Computed values

Calculations on MgCdHgSe$_3$ (P3m1, No. 156) (+0.8% equibiaxial strain in (11$\bar{2}$0)) with LDA (remark: doubtful: the gap is so narrow that the bands may be crossed or inverted) yield a theoretical band-gap energy of 0.04 eV. Calculations on GeC (P63/mmc) with LDA yield a theoretical band-gap energy of 0.19 eV. With B3LYP, we obtain for SnGeO$_3$ (Amm2, No. 38) a theoretical band-gap energy of 3.14 eV. With PBE0@PBE, we obtain for SnCdO2 (P21/m) a theoretical band-gap energy of 1.73 eV.